With r2SCAN+rVV10, we obtain for SnBi2Te4 (space group R-3m) (at 300 K) a median MFP of heat-carrying phonons of 14 nm, a median group velocity of heat-carrying phonons of 1.2 km s⁻¹ and a median phonon lifetime (heat-carrying modes) of 12 ps.
With r²SCAN, we obtain for SrSbF7 (space group P-1) (at 300 K) a median MFP of heat-carrying phonons of 7.1 nm, a median group velocity of heat-carrying phonons of 2.0 km s⁻¹ and a median phonon lifetime (heat-carrying modes) of 3.4 ps.
With r²SCAN, we obtain for Chevrel phase Mo6CeS8 (at 600 K) a median MFP of heat-carrying phonons of 17 nm, a median group velocity of heat-carrying phonons of 2.7 km s⁻¹ and a median phonon lifetime (heat-carrying modes) of 6.3 ps.
With r²SCAN, we obtain for MgKBO3 (space group P213) (at 600 K) a median MFP of heat-carrying phonons of 6.1 nm, a median group velocity of heat-carrying phonons of 2.9 km s⁻¹ and a median phonon lifetime (heat-carrying modes) of 1.9 ps.
Calculations on Sr2BiAlS5 (space group Cmc21) (at 600 K) with r²SCAN yield a median MFP of heat-carrying phonons of 6.5 nm, a median group velocity of heat-carrying phonons of 1.9 km s⁻¹ and a median phonon lifetime (heat-carrying modes) of 3.5 ps.
With r²SCAN, we obtain for SnCaBa (space group P4/nmm) (at 600 K) a median MFP of heat-carrying phonons of 6.4 nm, a median group velocity of heat-carrying phonons of 1.8 km s⁻¹ and a median phonon lifetime (heat-carrying modes) of 4.2 ps.
With r²SCAN, we obtain for Rb2TcF6 (space group P-3m1) (at 300 K) a median MFP of heat-carrying phonons of 6.0 nm, a median group velocity of heat-carrying phonons of 1.7 km s⁻¹ and a median phonon lifetime (heat-carrying modes) of 3.3 ps.
With r²SCAN, we obtain for double perovskite RuEuSr2O6 (at 300 K) a median MFP of heat-carrying phonons of 25 nm, a median group velocity of heat-carrying phonons of 2.7 km s⁻¹ and a median phonon lifetime (heat-carrying modes) of 7.9 ps.